Computed values

- Cu [Fm-3m], free-standing wire, 1.68 nm across and running along [100],, 69 atoms per repeat, 300 K, current along the wire: PBEsol on rescaled r2SCAN geometries (remark: not checked against measurements; the k-mesh may miscount a channel) ballistic Landauer conductance at μ − EF = -0.2 eV 26.9 G₀, ballistic Landauer conductance at μ − EF = -0.1 eV 26.6 G₀, ballistic Landauer conductance at μ − EF = +0.1 eV 27.6 G₀, ballistic Landauer conductance at μ − EF = +0.2 eV 28.4 G₀
- Co [P6_3/mmc], free-standing wire, 0.43 nm across and running along [10-10],, 6 atoms per repeat, 300 K, current along the wire: RPBE on rescaled PBEsol geometries (remark: not checked against measurements; a lower magnetic state may have been missed) ballistic Landauer conductance at μ − EF = -0.2 eV 1.99 G₀, ballistic Landauer conductance at μ − EF = -0.1 eV 2.02 G₀, ballistic Landauer conductance at μ − EF = +0.1 eV 3.77 G₀, ballistic Landauer conductance at μ − EF = +0.2 eV 3.58 G₀
- NiSi [Pnma], free-standing wire, 0.6 nm across and running along [010],, 8 atoms per repeat, as Ni4Si4, 300 K, current along the wire: PBEsol on rescaled r2SCAN geometries (remark: not checked against measurements) ballistic Landauer conductance at μ − EF = -0.2 eV 1.94 G₀, ballistic Landauer conductance at μ − EF = -0.1 eV 2.76 G₀, ballistic Landauer conductance at μ − EF = +0.1 eV 4.69 G₀, ballistic Landauer conductance at μ − EF = +0.2 eV 2.86 G₀
- Al [Fm-3m], free-standing wire, 1.28 nm across and running along [110],, 23 atoms per repeat, 300 K, current along the wire: DFT-r2SCAN (remark: not checked against measurements) conductance in the ballistic limit 23.1 G₀, ballistic conductance per unit cross-sectional area 1.38 ×10¹⁵ S/m², ratio of ballistic conductance per cross-sectional area to that of the bulk 1.01, σ/σ_bulk (same constant τ) 0.776